Calculated properties

Formula, Case, Theory, Remark, "ΔE_sub (Si from Si(s), Mo to Mo(s)) [eV]", "seg. energy (ref. like site at depth 4.6 Å, negative favors this site) [eV]"
Si in place of one Mo atom 1.2 Å below the Si-terminated hexagonal MoSi2(10-11) surface, off-site relaxation of Si, RPBE on rescaled rev-vdW-DF2 geometries, the same calculation in rev-vdW-DF2 missed its lab check on pure metals, 2.29, -1.81